With r²SCAN-D4//ωB97X-D3(BJ), we obtain for the unimolecular gas-phase decomposition of Co(CO)2(NO)(N2) to Co(CO)(NO)(N2) + CO (remark: not checked against measurements) a bond dissociation energy at 0 K of 1.75 eV.

With CCSD(T)//ωB97X-D3(BJ), we obtain for the gas-phase dissociation nBuNH2 → nBu + NH2 (parent molecule: butylamine) (remark: not checked against measurements) a bond dissociation energy at 0 K of 3.59 eV.